Cd1 Mg2 S2 Te3 Zn2 in Cm | r2SCAN+rVV10 | ΔE_mix vs. Cm CdZn₄S₂Te₃ and Cm CdMg₄S₂Te₃: 28.11 meV per atom